First-principles data

Within r2SCAN-D4//ωB97X-D3(BJ), the gas-phase dissociative ionization e⁻ + ZrCp(NMe2)3 → Zr(NMe2)3⁺ + Cp + 2 e⁻ (remark: not checked against measurements) is found to have a minimum energy thermochemically required for the reaction at 0 K of 9.02 eV.
Within rev-vdW-DF2, pseudomorphic Ni on Al(111) (remark: the same calculation in r2SCAN+rVV10 missed its lab check on wetting) is found to have a ΔE per atom for adding monolayer 1 from unstrained bulk metal (< 0 for wetting) of 0.12 eV, a differential formation energy per atom of monolayer 2 (reference: unstrained bulk metal) of 0.56 eV, a differential formation energy per atom of monolayer 3 (reference: unstrained bulk metal) of 0.30 eV, an excess surface energy of the monolayer-covered substrate over the bare substrate, bulk-metal reference of 0.27 J/m^2 and an overlayer-to-subsurface energy difference per atom, E_sub − E_surf, for the first ML capped by one substrate layer of -0.85 eV.
Within rev-vdW-DF2, CH3CH2C(O)CHCHCHCH* + O* → CH3CH2C(O)CHCHCHC* + OH* on Ru(0001) (remark: this method missed its lab check) is found to have a ΔE‡ from the separately adsorbed reactants of 1.49 eV.
the gas-phase reaction [Sn(OMe)2]2 → 2 Sn(OMe)2 was studied in a collision-limit estimate on PBE0-D3(BJ) (remark: not checked against measurements), where its upper-limit estimate of log10(k∞ / s⁻¹) at T = 200 °C equals 1.9, its upper-limit estimate of log10(k∞ / s⁻¹) at T = 300 °C equals 5.0 and its upper-limit estimate of log10(k∞ / s⁻¹) at T = 400 °C equals 7.1.
Within PBEsol, the band of the O-H stretch of OH bonded to Si (one mode per cell) at the reacting site before the step O-H* + SiMe3(NMe2) → O-SiMe3* + HNMe2 on (OH + H)/Si(100)-(2×1) with one pair on every dimer and all pairs oriented alike along the row (lateral cell size 1.2 nm²) is found to have a mean length of the bonds involved in the stretch of 0.974 Å.
Within HSE06-D3(BJ)//r2SCAN+rVV10, tricarbonyl(2,3-dimethylbutadiene)ruthenium adsorbed on native oxide of Co metal (wurtzite CoO(0001) model, 5.7 bridging OH groups per nm²) (lateral cell area: 1.40 nm²) (remark: not checked against measurements) is found to have an adsorption energy for molecular (undissociated) adsorption, negative if favourable of -0.79 eV.
Within r2SCAN+rVV10, (Gd, F) co-doped anatase TiO2 (1 Gd_Ti + 1 F_O in 8 f.u.) (lowest-energy configuration found, relaxed to zero stress, space group Cm) (remark: not checked against measurements) is found to have a smallest lattice constant of 3.772 Å, an intermediate lattice parameter of 3.806 Å, a length of the longest cell axis of 10.113 Å, a formula-unit volume of 36.30 Å3 and a largest displacement magnitude u_max from ideal positions of 0.72 Å.
AlCl3 adsorbed on 4H-SiC(000-1), with one H on each top C atom (coverage 1.02 per nm², intact) was studied in r2SCAN+rVV10 (remark: not checked against measurements; counts from the monomer, though the vapour can be largely dimers), where its adsorbate binding energy Eb (more negative = stronger binding) equals -0.47 eV.
*CHCHCH → *C2H2 + *CH on the Si-terminated (111) facet of CoSi2 was studied in harmonic transition-state theory on rev-vdW-DF2 (remark: this method missed its lab check on barriers), where its log₁₀ of the forward rate constant kf (s⁻¹) at 200 °C equals -0.7, its log₁₀ of the forward rate constant kf (s⁻¹) at 300 °C equals 1.6, its log₁₀ of the forward rate constant kf (s⁻¹) at 400 °C equals 3.3 and its log10 of the backward rate constant in site⁻¹ s⁻¹ at 300 °C and unit coverages equals 8.0.
the reaction CHC* → CH* + C* on Al-terminated Al3Ta(110) was studied in r2SCAN+rVV10//rev-vdW-DF2 (remark: the same calculation in rev-vdW-DF2 missed its lab check; the saddle has no imaginary mode on a rigid slab), where its activation barrier relative to the adsorbed reactant equals 1.25 eV.
Within r2SCAN+rVV10, monoclinic (P21/c) HfO2 (clamped to the polar phase's (111) plane at +1% biaxial strain, in its own lowest orientation) is found to have a mean atomic charge of Hf from Bader analysis of 2.72 e and a mean atomic charge of O from Bader analysis of -1.36 e.
An O atom (of a hydroxyl; neighbours Ga at 1.86 Å (which has 4 O), Zn at 2.02 Å (5 O); H at 0.969 Å; 0.97 Å from the defect) at interstitial H (charge +1; as a hydroxyl; nearest metals Ga at 2.3 Å, Zn at 2.5 Å, Ga at 2.5 Å, Ga at 2.5 Å and Zn at 2.8 Å) in amorphous In-Ga-Zn oxide (In:Ga:Zn = 1:4:1) was studied in HSE06 ΔSCF on r2SCAN geometries (remark: a learned potential made the glass; without the cell's charged background, about 0.2 eV higher per unit of positive charge), where its oxygen 1s core-level binding energy minus its mean value in the film without defects equals 1.41 eV.
the aqueous cleavage of the Si-Br bond of Si(SiH3)3-Br (a cluster model of silicon after a halogen's etch) by water (helped by F⁻) (3 further explicit waters, etchant at 1 mol/L, associative path) was studied in ωB97M-V/SMD//B3LYP-D4 (remark: this method missed its lab check; the change with temperature is unreliable; rough, as its top isn't a saddle), where its ΔG‡(80 °C, largest rise from reactants or any earlier minimum) equals 37.1 kJ/mol and its log₁₀(k_TST/s⁻¹) per bond (80 °C, [etchant] = 1 M) equals 7.4.
the reaction MoH(EtCp)* → Mo(EtCp)* + H* on Mo(110) was studied in r2SCAN+rVV10//rev-vdW-DF2 (remark: the same calculation in rev-vdW-DF2 missed its lab check), where its activation barrier relative to the adsorbed reactant equals 0.55 eV.
One Kr atom in Si27C18O45H54 supercell representing low-k OSG (SiCOH) with 2 terminal methyls per 3 Si (single-cell bottleneck, center-to-nearest-atom distance 1.68 Å in the pristine glass, closest approach 2.74 Å between Kr and H, evaluated at the transition state) was studied in r2SCAN+rVV10 (remark: the glass is a bond-switching model), where its Bader charge on Kr equals 0.01 e, its max. atomic displ. (host atoms) equals 1.46 Å and its host strain energy equals 0.43 eV.
Within r2SCAN+rVV10, the tetragonal P42/nmc phase of Hf0.5Zr0.5O2 with Gd (6.25% of cation sites) and Sc (6.25% of cation sites), charge-balanced by vacancies on 3.12% of the O sublattice (zero pressure, one Hf14Zr14Gd2Sc2O62 SQS) (remark: not checked against measurements; the tetragonal cell is distorted, and is tetragonal only on average) is found to have a bulk modulus (Voigt–Reuss–Hill average) of 199 GPa and a VRH shear modulus of 78 GPa.